DFT results

[optB88-vdW on rev-vdW-DF2 geometries] clean rhodium (111) surface, ordered monolayer of the thiol C11H24S (R-SH → RS* + ½ H2, R = undecyl), 4.6 molecules/nm², 2 per cell (remark: not checked against measurements; noisy by about 0.05 eV): work function Φ of the uncoated substrate = 5.47 eV